Relaxed structures from a DFT study of Al on Si's site next to P on Si's site in HfSiO4 (I41/amd)

They can include metastable forms and reference structures, such as a clean host or a free molecule. Learned potentials proposed many of the starting structures, and made any amorphous part.

A periodic cell (AlHf30O120PSi28, charge +1, net moment 1 μB), relaxed in HSE06:
180
Lattice="9.8859 3.2953 8.9375 3.2953 -9.8859 -8.9375 -3.2953 9.8859 -8.9375" pbc="T T T"
O 0.003 1.212 -16.012
Si 0.004 0.005 -14.917
O 1.243 -3.257 -14.454
O 1.221 0.006 -13.843
Hf 3.296 0.109 -13.444
Si 0.001 3.293 -13.406
O 3.296 -2.057 -13.019
O 3.298 2.123 -13.004
O 0.009 2.076 -12.339
O 0 4.506 -12.339
Al 3.294 -3.455 -11.869
Si 3.299 3.331 -11.916
O 2.091 -0.006 -11.532
O 4.501 -0.001 -11.526
O -2.083 6.579 -11.506
O 2.085 3.309 -10.852
O 4.511 3.31 -10.844
O 2.031 -3.312 -10.739
O 4.557 -3.315 -10.738
P 3.295 -6.599 -10.43
Si 3.295 0.007 -10.441
Hf -0.001 3.285 -10.448
Hf 6.589 3.292 -10.429
O 6.592 -1.203 -10.005
O 0.009 1.202 -10.026
O 6.588 1.217 -10.011
O -0.001 5.367 -10.025
O 3.295 -7.777 -9.445
O 3.293 -5.435 -9.427
O 3.297 1.221 -9.367
O 3.296 -1.193 -9.349
O 3.296 5.38 -9.349
Hf 3.293 -3.242 -8.953
Si -0.002 6.579 -8.955
Si 0.002 -0.003 -8.938
Si 6.591 0.007 -8.931
Hf 3.297 3.297 -8.941
O 1.218 3.257 -8.557
O 1.21 -3.303 -8.476
O 5.379 -3.288 -8.478
O 5.38 3.298 -8.523
O 7.81 3.299 -8.53
O 5.36 -6.582 -7.875
O 1.214 -0.005 -7.86
O 5.38 0.008 -7.853
O 7.808 0.007 -7.857
O -1.216 6.574 -7.874
O 1.21 6.574 -7.874
Si 0 3.247 -7.5
Si 6.596 3.298 -7.452
Hf 3.292 -6.586 -7.408
Si 6.602 -3.28 -7.431
Hf 3.297 0.011 -7.443
Hf 3.297 6.597 -7.449
O 3.294 -4.511 -7.063
O 3.292 -2.073 -7.034
O 3.293 2.092 -7.033
O 9.888 2.08 -7.048
O 3.267 4.516 -7.019
O 6.603 -4.497 -6.362
O 6.607 -2.07 -6.355
O 0.001 2.062 -6.392
O 6.601 2.087 -6.374
O 0 4.47 -6.45
O 6.596 4.51 -6.377
O -0.005 8.675 -6.375
Hf 6.6 -6.558 -5.968
Si 3.29 -3.298 -5.974
Hf -0.002 6.531 -6.019
Hf 6.594 0.008 -5.95
Si 3.293 3.298 -5.949
Hf 6.575 6.586 -5.948
O 4.505 -6.59 -5.552
O 2.082 0.007 -5.543
O 4.509 0.012 -5.54
O 8.693 -0.007 -5.543
O 2.046 6.635 -5.513
O 4.483 6.582 -5.542
O 8.676 6.585 -5.55
O 2.078 -3.308 -4.896
O 4.503 -3.301 -4.896
O 8.675 -3.291 -4.87
O 2.087 3.277 -4.856
O 4.512 3.299 -4.878
O 8.683 3.304 -4.897
O 2.07 9.882 -4.89
Hf 0.001 3.282 -4.56
Hf 6.582 -3.276 -4.47
Si 3.294 0.006 -4.467
Si 9.896 -0.002 -4.455
Hf 6.602 3.296 -4.479
Si 3.28 6.592 -4.454
O -0.002 5.294 -4.194
O 6.593 -5.354 -4.059
O 6.59 -1.203 -4.05
O 6.599 1.219 -4.056
O 6.584 5.374 -4.061
O 6.58 7.794 -4.055
O 0 1.22 -4.045
O 9.894 -5.374 -3.387
O 3.293 -1.211 -3.397
O 9.905 -1.222 -3.389
O 3.289 1.218 -3.386
O 9.894 1.214 -3.389
O 3.273 5.368 -3.392
O 3.284 7.804 -3.381
Hf 3.291 -3.297 -2.992
Hf 9.842 -3.293 -2.962
Si 0.001 -0.004 -2.984
Si 6.593 0.008 -2.974
Hf 3.341 3.299 -2.964
Hf 9.883 3.286 -2.98
Si 6.583 6.583 -2.978
Hf 3.299 9.883 -2.974
O 5.372 -3.29 -2.568
O 7.795 -3.291 -2.562
O 5.385 3.292 -2.567
O 7.805 3.297 -2.571
O 5.378 9.881 -2.563
O 12.007 -3.29 -2.48
O 1.173 3.302 -2.481
O 1.21 -0.008 -1.902
O 5.374 0.008 -1.906
O 7.8 0.001 -1.898
O 5.379 6.58 -1.899
O 7.804 6.584 -1.916
Si 6.578 -3.293 -1.486
Hf 3.3 -0.005 -1.492
Hf 9.896 0 -1.455
Si 6.599 3.293 -1.488
Hf 3.282 6.597 -1.456
Si 6.592 9.868 -1.492
O 9.886 -4.51 -1.075
O 3.29 -2.088 -1.082
O 9.868 -2.094 -1.07
O 3.294 2.083 -1.076
O 9.884 2.082 -1.074
O 3.312 4.502 -1.075
O 6.585 -2.084 -0.409
O 6.59 2.083 -0.412
O 6.591 4.504 -0.412
O 6.589 8.665 -0.407
O 6.593 11.085 -0.415
Si 9.885 -3.302 0.008
Hf 6.59 0.003 -0.002
Si 3.294 3.294 0.003
Hf 6.588 6.582 -0.005
Hf 6.592 13.13 -0.02
O 2.076 0.004 0.407
O 4.503 -0.001 0.408
O 8.665 -0.005 0.428
O 8.67 6.55 0.38
O 4.516 6.601 0.43
O 8.676 -3.305 1.087
O 11.113 -3.299 1.067
O 4.5 3.3 1.085
O 8.675 3.292 1.076
Si 3.291 -0.006 1.483
Si 9.871 -0.01 1.508
Hf 6.595 3.295 1.492
Hf 6.585 9.875 1.494
O 6.587 -1.215 1.904
O 6.585 1.214 1.906
O 6.594 5.378 1.911
O 6.621 7.804 1.923
O 3.291 1.228 2.548
O 9.864 -1.225 2.58
O 9.866 1.203 2.582
Si 6.587 -0.002 2.978
Hf 9.887 3.273 2.979
Si 6.595 6.585 2.993
O 5.378 3.302 3.397
O 7.805 3.296 3.396
O 7.792 -0.004 4.064
O 7.802 6.57 4.084
Hf 9.88 -0.009 4.472
Si 6.593 3.299 4.472
O 9.888 2.079 4.882
O 6.585 2.084 5.545
O 8.677 3.285 7.035

A periodic cell (AlHf30O120PSi28), relaxed in HSE06:
180
Lattice="9.8859 3.2953 8.9375 3.2953 -9.8859 -8.9375 -3.2953 9.8859 -8.9375" pbc="T T T"
O -0.003 1.215 -16.017
Si 0 0.009 -14.919
O 1.198 -3.302 -14.495
O 1.208 0.021 -13.844
Hf 3.296 -0.034 -13.442
Si -0.001 3.293 -13.402
O 3.292 -2.044 -13.107
O 3.297 2.086 -13.002
O -0.001 2.08 -12.334
O -0.001 4.509 -12.335
Al 3.294 -3.298 -11.926
Hf 0.011 -0.008 -11.924
Si 3.296 3.29 -11.921
O 2.081 -0.003 -11.51
O 4.511 -0.002 -11.505
O -2.085 6.587 -11.506
O 2.083 3.296 -10.848
O 4.508 3.297 -10.843
O 2.041 -3.294 -10.738
O 4.547 -3.293 -10.738
P 3.294 -6.592 -10.432
Si 3.295 0.012 -10.438
Hf -0.002 3.292 -10.439
Hf 6.585 3.289 -10.43
O 6.599 -1.206 -10.006
O 0.002 1.211 -10.02
O 6.593 1.217 -10.009
O -0.002 5.378 -10.02
O 3.293 -7.773 -9.449
O 3.294 -5.436 -9.423
O 3.297 1.223 -9.358
O 3.295 5.376 -9.351
O 3.294 -1.186 -9.341
Hf 3.294 -3.245 -8.977
Si -0.001 0.003 -8.939
Si 6.594 0.004 -8.932
Hf 3.295 3.296 -8.94
Si -0.003 6.59 -8.94
O 1.211 -3.301 -8.476
O 5.378 -3.3 -8.477
O 1.214 3.279 -8.548
O 5.38 3.296 -8.524
O 7.808 3.301 -8.531
O 5.358 -6.591 -7.876
O 1.21 0.002 -7.86
O 5.381 0.004 -7.857
O 7.807 0.003 -7.856
O -1.222 6.589 -7.874
O 1.216 6.588 -7.874
Si -0.003 3.28 -7.485
Si 6.595 3.297 -7.453
Hf 3.294 -6.583 -7.409
Si 6.6 -3.299 -7.429
Hf 3.296 0.007 -7.447
Hf 3.286 6.592 -7.442
O 3.292 -4.514 -7.062
O 9.887 2.086 -7.053
O 3.293 -2.073 -7.033
O 3.29 2.086 -7.028
O 3.287 4.505 -7.028
O 6.603 -4.514 -6.357
O 6.604 -2.084 -6.356
O -0.001 2.08 -6.393
O 6.596 2.086 -6.376
O -0.002 4.495 -6.427
O 6.596 4.51 -6.378
O -0.004 8.681 -6.434
Si 3.289 -3.299 -5.977
Hf 6.593 0 -5.955
Hf 6.6 -6.597 -5.947
Si 3.295 3.295 -5.949
Hf -0.001 6.599 -5.945
Hf 6.578 6.59 -5.95
O 2.094 6.587 -5.557
O 4.501 -6.591 -5.55
O 2.08 0.008 -5.543
O 4.508 0.009 -5.543
O 8.67 -0.004 -5.536
O 4.509 6.585 -5.533
O 8.676 6.587 -5.548
O 2.079 -3.305 -4.895
O 4.501 -3.306 -4.896
O 8.672 -3.297 -4.87
O 2.091 3.284 -4.854
O 4.514 3.298 -4.878
O 8.675 3.305 -4.904
O 2.085 9.896 -4.891
Hf 0 3.33 -4.553
Hf 6.579 -3.296 -4.471
Si 3.294 0.006 -4.47
Si 9.888 -0.005 -4.463
Hf 6.604 3.295 -4.479
Si 3.289 6.587 -4.461
O -0.001 5.312 -4.152
O 6.59 -5.376 -4.052
O 6.589 -1.213 -4.053
O 6.595 1.215 -4.058
O 6.589 5.376 -4.059
O 6.589 7.799 -4.053
O -0.003 1.234 -4.05
O 9.89 -5.373 -3.387
O 3.293 -1.211 -3.4
O 9.898 -1.221 -3.388
O 3.291 1.219 -3.391
O 9.893 1.213 -3.396
O 3.281 5.369 -3.39
O 3.286 7.802 -3.39
Hf 3.29 -3.295 -2.986
Hf 9.843 -3.29 -2.963
Si -0.002 0.011 -2.99
Si 6.598 0.002 -2.98
Hf 3.338 3.303 -2.964
Si 6.583 6.586 -2.977
Hf 3.287 9.879 -2.981
O 5.372 -3.295 -2.569
O 7.794 -3.298 -2.563
O 5.387 3.295 -2.567
O 7.808 3.297 -2.575
O 5.376 9.883 -2.567
O 12.004 -3.289 -2.478
O 1.175 3.302 -2.479
O 1.209 -0.002 -1.911
O 5.377 0.004 -1.914
O 7.803 0 -1.902
O 5.377 6.583 -1.9
O 7.803 6.587 -1.912
Si 6.578 -3.296 -1.486
Hf 3.301 -0.002 -1.5
Hf 9.916 0.004 -1.461
Si 6.604 3.295 -1.491
Hf 3.263 6.597 -1.461
Si 6.588 9.873 -1.493
O 9.883 -4.51 -1.075
O 3.29 -2.082 -1.081
O 9.87 -2.093 -1.071
O 3.296 2.088 -1.082
O 9.879 2.087 -1.073
O 3.308 4.502 -1.073
O 6.587 -2.083 -0.416
O 6.594 2.084 -0.417
O 6.593 4.504 -0.414
O 6.588 8.668 -0.411
O 6.588 11.091 -0.421
Si 9.884 -3.3 0.008
Hf 6.597 0 -0.009
Si 3.294 3.294 0.005
Hf 6.582 6.585 -0.006
Hf 6.591 13.135 -0.026
O 2.075 0.026 0.386
O 4.507 0.021 0.388
O 8.668 -0.001 0.425
O 4.513 6.588 0.43
O 8.668 6.571 0.389
O 8.677 -3.302 1.087
O 11.114 -3.297 1.065
O 4.502 3.294 1.083
O 8.673 3.298 1.077
Si 3.293 0.018 1.46
Si 9.874 -0.002 1.507
Hf 6.592 3.293 1.491
Hf 6.596 9.872 1.501
O 6.591 -1.211 1.899
O 6.593 1.215 1.9
O 6.596 5.373 1.913
O 6.599 7.793 1.913
O 3.292 1.224 2.542
O 9.869 -1.218 2.579
O 9.869 1.213 2.58
Si 6.592 0.002 2.975
Hf 9.885 3.293 2.979
Si 6.592 6.583 2.991
O 5.382 3.298 3.397
O 7.805 3.298 3.396
O 7.801 -0.002 4.056
O 7.796 6.576 4.085
Hf 9.88 -0.001 4.471
Si 6.594 3.298 4.473
O 9.885 2.09 4.88
O 6.594 2.086 5.548
O 8.675 3.295 7.032

A periodic cell (AlHf30O120PSi28, charge +1, net moment 1 μB), relaxed in DD-r2SCAN (26.9% exact exchange):
180
Lattice="9.8282 3.2761 8.9057 3.2761 -9.8282 -8.9057 -3.2761 9.8282 -8.9057" pbc="T T T"
O 0.004 1.206 -15.948
Si 0.004 0.003 -14.861
O 1.238 -3.236 -14.398
O 1.217 0.004 -13.796
Hf 3.276 0.117 -13.392
Si 0.001 3.273 -13.356
O 3.275 -2.041 -12.958
O 3.279 2.114 -12.952
O 0.01 2.062 -12.297
O -0.001 4.481 -12.298
Si 3.28 3.315 -11.871
Al 3.275 -3.446 -11.821
O 2.077 -0.003 -11.485
O 4.476 0.002 -11.48
O -2.069 6.541 -11.459
O 2.071 3.291 -10.816
O 4.487 3.293 -10.807
O 2.018 -3.296 -10.702
O 4.531 -3.299 -10.702
P 3.276 -6.562 -10.39
Si 3.276 0.007 -10.402
Hf -0.002 3.265 -10.409
Hf 6.551 3.272 -10.39
O 6.553 -1.198 -9.964
O 0.008 1.196 -9.984
O 6.55 1.211 -9.969
O -0.001 5.333 -9.984
O 3.277 -7.735 -9.414
O 3.274 -5.404 -9.394
O 3.276 -1.188 -9.319
O 3.278 1.216 -9.335
O 3.277 5.347 -9.318
Hf 3.274 -3.226 -8.919
Si 0.002 -0.004 -8.904
Si 6.552 0.007 -8.897
Hf 3.279 3.278 -8.906
Si -0.002 6.54 -8.923
O 1.212 3.236 -8.521
O 5.347 3.279 -8.486
O 7.767 3.281 -8.493
O 1.205 -3.285 -8.439
O 5.345 -3.269 -8.442
O 5.327 -6.544 -7.85
O 1.208 -0.006 -7.834
O 5.348 0.008 -7.827
O 7.764 0.006 -7.832
O -1.21 6.534 -7.85
O 1.205 6.535 -7.85
Si 0 3.226 -7.472
Hf 3.272 -6.549 -7.379
Si 6.563 -3.26 -7.404
Hf 3.278 0.01 -7.416
Si 6.558 3.278 -7.424
Hf 3.277 6.558 -7.42
O 3.275 -4.487 -7.032
O 3.273 -2.06 -7.004
O 3.274 2.077 -7.002
O 9.83 2.066 -7.017
O 3.248 4.49 -6.989
O 0.001 2.046 -6.371
O 6.563 2.074 -6.353
O 0 4.443 -6.43
O 6.559 4.485 -6.356
O -0.004 8.621 -6.352
O 6.565 -4.471 -6.342
O 6.569 -2.056 -6.335
Si 3.271 -3.279 -5.952
Hf -0.002 6.489 -6.001
Hf 6.562 -6.518 -5.946
Hf 6.555 0.009 -5.927
Si 3.274 3.278 -5.926
Hf 6.537 6.547 -5.924
O 4.481 -6.552 -5.527
O 2.068 0.007 -5.518
O 4.485 0.012 -5.515
O 8.641 -0.007 -5.517
O 4.459 6.543 -5.516
O 8.624 6.545 -5.524
O 2.032 6.597 -5.49
O 2.064 -3.289 -4.881
O 4.478 -3.282 -4.881
O 8.623 -3.272 -4.855
O 4.487 3.279 -4.863
O 8.632 3.284 -4.881
O 2.055 9.823 -4.874
O 2.074 3.257 -4.841
Hf 6.544 -3.256 -4.452
Hf 0.001 3.26 -4.542
Hf 6.564 3.276 -4.461
Si 3.275 0.006 -4.45
Si 9.84 -0.002 -4.439
Si 3.26 6.553 -4.438
O -0.002 5.261 -4.177
O 6.554 -5.318 -4.039
O 6.552 -1.198 -4.03
O 0 1.214 -4.023
O 6.561 1.213 -4.035
O 6.545 5.341 -4.04
O 6.541 7.75 -4.035
O 9.837 -5.341 -3.377
O 3.274 -1.206 -3.387
O 9.848 -1.217 -3.38
O 3.269 1.212 -3.376
O 9.84 1.208 -3.379
O 3.253 5.335 -3.383
O 3.262 7.759 -3.371
Hf 3.272 -3.278 -2.98
Si 0.001 -0.005 -2.97
Si 6.555 0.009 -2.962
Hf 3.319 3.279 -2.952
Hf 9.826 3.267 -2.967
Si 6.545 6.544 -2.966
Hf 3.279 9.825 -2.961
Hf 9.786 -3.274 -2.95
O 5.339 -3.27 -2.553
O 5.352 3.272 -2.552
O 7.761 3.277 -2.556
O 7.751 -3.272 -2.547
O 11.936 -3.271 -2.465
O 1.168 3.282 -2.466
O 5.345 9.822 -2.548
O 1.205 -0.008 -1.896
O 5.341 0.008 -1.901
O 7.756 0.001 -1.894
O 5.345 6.541 -1.895
O 7.76 6.545 -1.911
Si 6.54 -3.273 -1.479
Hf 3.281 -0.005 -1.485
Si 6.56 3.274 -1.481
Si 6.554 9.81 -1.485
Hf 9.837 -0.001 -1.448
Hf 3.263 6.558 -1.45
O 9.829 -4.486 -1.065
O 3.27 -2.075 -1.073
O 9.811 -2.081 -1.061
O 3.274 2.069 -1.066
O 9.826 2.068 -1.064
O 3.292 4.476 -1.066
O 6.547 -2.07 -0.409
O 6.551 2.069 -0.413
O 6.551 4.478 -0.412
O 6.551 8.612 -0.408
O 6.555 11.021 -0.416
Si 9.828 -3.283 0.01
Hf 6.551 0.002 0.001
Si 3.275 3.275 0.004
Hf 6.549 6.543 -0.003
Hf 6.554 13.055 -0.017
O 2.063 0.003 0.413
O 4.479 -0.003 0.414
O 8.612 -0.005 0.432
O 8.617 6.51 0.384
O 4.491 6.563 0.434
O 8.624 -3.287 1.082
O 11.051 -3.28 1.06
O 4.475 3.281 1.079
O 8.622 3.272 1.07
Si 3.272 -0.008 1.481
Si 9.814 -0.011 1.505
Hf 6.556 3.275 1.488
Hf 6.547 9.817 1.491
O 6.549 -1.209 1.903
O 6.545 1.208 1.906
O 6.555 5.344 1.91
O 6.583 7.759 1.922
O 3.272 1.223 2.538
O 9.807 -1.22 2.569
O 9.808 1.197 2.571
Si 6.548 -0.002 2.97
Hf 9.829 3.252 2.97
Si 6.556 6.546 2.984
O 5.345 3.283 3.391
O 7.761 3.277 3.389
O 7.747 -0.004 4.047
O 7.758 6.53 4.068
Hf 9.822 -0.009 4.458
Si 6.555 3.28 4.457
O 9.831 2.065 4.871
O 6.546 2.07 5.523
O 8.624 3.266 7.008

A periodic cell (AlHf30O120PSi28), relaxed in DD-r2SCAN (26.9% exact exchange):
180
Lattice="9.8282 3.2761 8.9057 3.2761 -9.8282 -8.9057 -3.2761 9.8282 -8.9057" pbc="T T T"
O -0.004 1.21 -15.954
Si 0 0.009 -14.864
O 1.192 -3.282 -14.438
O 1.202 0.022 -13.796
Hf 3.276 -0.032 -13.391
Si -0.001 3.275 -13.352
O 3.273 -2.03 -13.054
O 3.278 2.072 -12.949
O -0.001 2.067 -12.292
O -0.001 4.484 -12.293
Al 3.275 -3.278 -11.881
Hf 0.01 -0.007 -11.88
Si 3.277 3.271 -11.876
O 2.067 -0.002 -11.463
O 4.486 0 -11.458
O -2.071 6.549 -11.459
O 2.069 3.277 -10.811
O 4.484 3.278 -10.806
O 2.028 -3.276 -10.702
O 4.522 -3.275 -10.702
P 3.275 -6.553 -10.393
Si 3.276 0.012 -10.399
Hf -0.002 3.273 -10.399
Hf 6.547 3.271 -10.39
O 6.561 -1.2 -9.964
O 0.002 1.206 -9.978
O 6.555 1.212 -9.967
O -0.002 5.345 -9.978
O 3.274 -7.729 -9.417
O 3.275 -5.402 -9.391
O 3.275 -1.18 -9.309
O 3.277 1.218 -9.326
O 3.276 5.344 -9.32
Hf 3.275 -3.229 -8.943
Si -0.001 0.004 -8.905
Si 6.556 0.005 -8.899
Hf 3.276 3.278 -8.906
Si -0.003 6.552 -8.905
O 1.209 3.26 -8.511
O 5.347 3.278 -8.488
O 7.764 3.283 -8.495
O 1.207 -3.282 -8.441
O 5.344 -3.281 -8.441
O 5.325 -6.552 -7.85
O 1.205 0.002 -7.834
O 5.348 0.005 -7.831
O 7.763 0.004 -7.83
O -1.216 6.551 -7.848
O 1.211 6.55 -7.848
Si -0.003 3.262 -7.455
Hf 3.275 -6.545 -7.381
Si 6.561 -3.279 -7.401
Hf 3.276 0.006 -7.419
Si 6.556 3.278 -7.424
Hf 3.267 6.554 -7.413
O 3.272 -4.488 -7.03
O 3.274 -2.059 -7.002
O 3.271 2.072 -6.997
O 9.829 2.073 -7.022
O 3.268 4.481 -6.997
O -0.001 2.067 -6.372
O 6.558 2.072 -6.355
O -0.002 4.472 -6.405
O 6.558 4.486 -6.357
O -0.004 8.628 -6.412
O 6.564 -4.489 -6.336
O 6.565 -2.07 -6.336
Si 3.27 -3.279 -5.954
Hf 6.561 -6.558 -5.924
Hf 6.555 0 -5.932
Si 3.276 3.276 -5.926
Hf -0.001 6.561 -5.921
Hf 6.54 6.552 -5.927
O 4.476 -6.552 -5.524
O 2.066 0.009 -5.517
O 4.483 0.009 -5.517
O 8.618 -0.003 -5.51
O 2.081 6.549 -5.532
O 4.484 6.547 -5.507
O 8.624 6.549 -5.522
O 2.065 -3.286 -4.879
O 4.477 -3.286 -4.88
O 8.62 -3.278 -4.855
O 4.489 3.279 -4.862
O 8.623 3.287 -4.888
O 2.072 9.84 -4.875
O 2.078 3.265 -4.838
Hf 6.542 -3.276 -4.452
Si 3.275 0.007 -4.453
Hf 0 3.309 -4.533
Hf 6.565 3.276 -4.46
Si 9.831 -0.004 -4.445
Si 3.269 6.549 -4.444
O -0.001 5.28 -4.13
O 6.552 -5.342 -4.031
O 6.551 -1.207 -4.032
O -0.003 1.23 -4.028
O 6.556 1.21 -4.038
O 6.55 5.343 -4.038
O 6.551 7.756 -4.033
O 9.833 -5.34 -3.377
O 3.274 -1.205 -3.39
O 9.839 -1.215 -3.379
O 3.271 1.214 -3.381
O 9.835 1.208 -3.386
O 3.262 5.336 -3.38
O 3.268 7.758 -3.38
Hf 3.271 -3.276 -2.973
Hf 9.788 -3.27 -2.95
Si -0.002 0.011 -2.977
Si 6.559 0.002 -2.967
Hf 3.316 3.284 -2.952
Si 6.545 6.549 -2.965
Hf 3.268 9.822 -2.969
O 5.339 -3.275 -2.554
O 5.353 3.275 -2.552
O 7.764 3.279 -2.56
O 5.343 9.826 -2.552
O 7.751 -3.279 -2.548
O 11.932 -3.27 -2.463
O 1.17 3.282 -2.464
O 1.203 0 -1.906
O 5.344 0.005 -1.909
O 7.759 0 -1.898
O 5.344 6.545 -1.895
O 7.759 6.55 -1.907
Si 6.54 -3.276 -1.479
Hf 3.282 -0.001 -1.493
Hf 9.856 0.005 -1.455
Si 6.565 3.276 -1.484
Hf 3.246 6.559 -1.455
Si 6.549 9.816 -1.486
O 9.826 -4.485 -1.065
O 3.271 -2.068 -1.071
O 9.813 -2.079 -1.062
O 3.276 2.074 -1.072
O 9.82 2.074 -1.063
O 3.289 4.477 -1.063
O 6.549 -2.069 -0.416
O 6.556 2.07 -0.418
O 6.554 4.48 -0.414
O 6.55 8.616 -0.412
O 6.55 11.029 -0.421
Si 9.826 -3.281 0.009
Hf 6.558 0.001 -0.007
Si 3.274 3.275 0.006
Hf 6.544 6.547 -0.003
Hf 6.553 13.061 -0.023
O 2.062 0.027 0.392
O 4.483 0.021 0.393
O 8.616 0 0.43
O 8.616 6.533 0.394
O 4.488 6.55 0.434
O 8.625 -3.282 1.081
O 11.052 -3.278 1.058
O 4.477 3.275 1.077
O 8.62 3.28 1.071
Si 3.274 0.018 1.458
Si 9.817 -0.002 1.504
Hf 6.554 3.275 1.487
Hf 6.558 9.816 1.497
O 6.552 -1.205 1.898
O 6.555 1.21 1.899
O 6.557 5.34 1.912
O 6.56 7.75 1.912
O 3.273 1.219 2.532
O 9.812 -1.212 2.568
O 9.811 1.208 2.568
Si 6.554 0.002 2.966
Hf 9.828 3.274 2.97
Si 6.553 6.545 2.983
O 5.349 3.279 3.391
O 7.762 3.28 3.39
O 7.757 -0.001 4.04
O 7.752 6.538 4.069
Hf 9.822 0 4.458
Si 6.556 3.279 4.459
O 9.828 2.077 4.868
O 6.556 2.072 5.526
O 8.623 3.278 7.005

A periodic cell (AlHf30O120PSi28, charge +1, net moment 1 μB), relaxed in HSEsol:
180
Lattice="9.8199 3.2733 8.8908 3.2733 -9.8199 -8.8908 -3.2733 9.8199 -8.8908" pbc="T T T"
O 0.003 1.206 -15.929
Si 0.003 0.004 -14.837
O 1.236 -3.232 -14.378
O 1.215 0.003 -13.766
Hf 3.274 0.1 -13.37
Si 0.001 3.27 -13.334
O 3.273 -2.043 -12.959
O 3.276 2.104 -12.936
O 0.01 2.059 -12.27
O 0 4.478 -12.27
Si 3.277 3.307 -11.851
Al 3.272 -3.424 -11.81
O 2.075 -0.01 -11.473
O 4.473 -0.005 -11.467
O -2.066 6.535 -11.447
O 2.069 3.286 -10.79
O 4.484 3.288 -10.782
O 2.016 -3.287 -10.681
O 4.528 -3.29 -10.681
P 3.273 -6.554 -10.374
Si 3.273 0.004 -10.384
Hf -0.001 3.263 -10.391
Hf 6.545 3.269 -10.372
O 6.549 -1.198 -9.954
O 0.009 1.196 -9.974
O 6.543 1.211 -9.96
O -0.001 5.328 -9.973
O 3.273 -7.727 -9.391
O 3.271 -5.395 -9.373
O 3.274 -1.188 -9.294
O 3.276 1.214 -9.314
O 3.274 5.341 -9.295
Hf 3.271 -3.224 -8.905
Si 0.002 -0.003 -8.889
Si 6.547 0.007 -8.882
Hf 3.275 3.275 -8.892
Si -0.002 6.535 -8.906
O 1.212 3.235 -8.513
O 5.341 3.276 -8.479
O 7.76 3.278 -8.486
O 1.205 -3.283 -8.433
O 5.339 -3.269 -8.436
O 5.321 -6.539 -7.83
O 1.208 -0.005 -7.814
O 5.342 0.008 -7.807
O 7.758 0.007 -7.812
O -1.21 6.53 -7.829
O 1.206 6.53 -7.828
Si 0.001 3.225 -7.458
Hf 3.27 -6.543 -7.369
Si 6.557 -3.259 -7.391
Hf 3.275 0.01 -7.403
Si 6.552 3.275 -7.411
Hf 3.274 6.553 -7.408
O 3.272 -4.484 -7.028
O 3.27 -2.057 -6.998
O 3.271 2.075 -6.998
O 9.821 2.064 -7.012
O 3.244 4.488 -6.983
O 0.001 2.045 -6.353
O 0 4.443 -6.41
O 6.559 -4.47 -6.324
O 6.562 -2.055 -6.318
O 6.557 2.07 -6.336
O 6.553 4.482 -6.339
O -0.005 8.614 -6.339
Hf -0.002 6.491 -5.983
Hf 6.555 -6.517 -5.934
Si 3.268 -3.277 -5.941
Hf 6.55 0.007 -5.917
Si 3.271 3.275 -5.916
Hf 6.532 6.542 -5.915
O 4.477 -6.547 -5.524
O 2.065 0.007 -5.515
O 4.482 0.012 -5.512
O 8.632 -0.009 -5.515
O 4.457 6.536 -5.514
O 8.616 6.54 -5.521
O 2.032 6.593 -5.485
O 2.062 -3.287 -4.865
O 4.476 -3.281 -4.866
O 8.622 3.283 -4.866
O 2.055 9.813 -4.859
O 8.614 -3.27 -4.84
O 2.072 3.254 -4.825
O 4.484 3.277 -4.848
Hf 0.001 3.259 -4.532
Hf 6.557 3.273 -4.453
Hf 6.538 -3.256 -4.445
Si 3.272 0.006 -4.442
Si 9.828 -0.002 -4.429
Si 3.261 6.548 -4.428
O -0.002 5.259 -4.173
O 6.549 -5.317 -4.039
O 6.546 -1.199 -4.03
O 0 1.214 -4.024
O 6.556 1.212 -4.035
O 6.54 5.335 -4.04
O 6.536 7.745 -4.035
O 9.828 -5.336 -3.364
O 3.271 -1.207 -3.375
O 9.839 -1.217 -3.366
O 3.266 1.212 -3.364
O 9.823 1.208 -3.365
O 3.251 5.33 -3.369
O 3.268 7.754 -3.357
Hf 3.27 -3.275 -2.974
Si 0.001 -0.005 -2.967
Si 6.549 0.008 -2.957
Hf 9.817 3.264 -2.963
Si 6.54 6.539 -2.96
Hf 3.277 9.817 -2.956
Hf 9.779 -3.272 -2.944
Hf 3.315 3.276 -2.946
O 5.334 -3.269 -2.555
O 5.347 3.269 -2.555
O 7.755 3.275 -2.559
O 7.745 -3.271 -2.55
O 11.924 -3.268 -2.47
O 1.169 3.28 -2.47
O 5.34 9.815 -2.55
O 1.204 -0.008 -1.888
O 5.335 0.007 -1.891
O 7.75 -0.001 -1.883
O 5.341 6.535 -1.884
O 7.755 6.54 -1.901
Si 6.535 -3.271 -1.476
Hf 3.278 -0.005 -1.483
Si 6.555 3.271 -1.478
Si 6.549 9.802 -1.482
Hf 9.828 0 -1.446
Hf 3.262 6.552 -1.447
O 9.821 -4.483 -1.07
O 3.268 -2.071 -1.077
O 9.803 -2.078 -1.065
O 3.271 2.066 -1.071
O 9.817 2.065 -1.069
O 3.289 4.474 -1.07
O 6.541 -2.067 -0.402
O 6.546 2.066 -0.406
O 6.546 4.476 -0.405
O 6.546 8.605 -0.4
O 6.55 11.013 -0.409
Si 9.819 -3.28 0.01
Hf 6.546 0.002 0
Si 3.272 3.272 0.005
Hf 6.545 6.538 -0.002
Hf 6.548 13.046 -0.019
O 2.059 0.006 0.403
O 4.476 -0.001 0.405
O 8.604 -0.005 0.424
O 8.61 6.505 0.378
O 4.489 6.557 0.427
O 8.615 -3.284 1.086
O 11.042 -3.277 1.066
O 4.473 3.277 1.083
O 8.614 3.271 1.075
Si 3.269 -0.005 1.476
Si 9.806 -0.011 1.502
Hf 6.55 3.272 1.486
Hf 6.542 9.81 1.488
O 6.544 -1.209 1.893
O 6.54 1.208 1.896
O 6.55 5.339 1.9
O 6.579 7.754 1.913
O 3.269 1.222 2.54
O 9.798 -1.22 2.571
O 9.801 1.197 2.572
Si 6.544 -0.002 2.965
Hf 9.821 3.251 2.965
Si 6.551 6.541 2.979
O 5.34 3.279 3.378
O 7.756 3.274 3.377
O 7.743 -0.003 4.047
O 7.751 6.525 4.069
Hf 9.815 -0.009 4.451
Si 6.549 3.276 4.45
O 9.823 2.062 4.856
O 6.54 2.066 5.52
O 8.616 3.263 7.002
